NaS2Sn in R-3m, No. 166, r2SCAN-optimized geometry | DFT (PBEsol) (remark: the lattice has imaginary phonons at 295 K in one or more functionals) | resistivity–mean free path product for transport along a, constant-λ approximation 16.1 ×10⁻¹⁶ Ω m² | ρ₀λ product along c (constant mean free path approximation) 38.7 ×10⁻¹⁶ Ω m² | ρλ (constant λ, from direction-averaged σ) 20.0 ×10⁻¹⁶ Ω m²
MoSi2 (molybdenum disilicide) in I4/mmm, No. 139, freestanding 0.78-nm-thick (001)-oriented thin film, 6-atomic-layer slab, both surfaces Si-terminated, unrelaxed spacing of 1.29 Å to the subsurface Mo layer, ordered N adlayer (9.7 atoms/nm²) on the top surface, T = 300 K, transport along [110] | RPBE on rescaled r²SCAN geometries (remark: not checked against measurements) | Sharvin conductance per unit width with EF shifted by -0.2 eV 4.16 G₀/nm | Sharvin conductance per unit width with EF shifted by -0.1 eV 5.12 G₀/nm | Sharvin conductance per unit width with EF shifted by +0.1 eV 6.96 G₀/nm | Sharvin conductance per unit width with EF shifted by +0.2 eV 6.60 G₀/nm
Ti(NH)Cl2*-to-Ti(HCl)NCl* step over the N/Ti-terminated TiN(100) facet | RPBE//rev-vdW-DF2 (remark: this method puts whole depositions too far uphill) | surface reaction energy ΔE, each adsorbate in its own cell 2.72 eV
acac* + NH3* → Hacac* + NH2* on Ir(111), Hacac: acetylacetone (enol), acac: acetylacetonate | RPBE//rev-vdW-DF2 | ΔE‡ from the separately adsorbed reactants 1.31 eV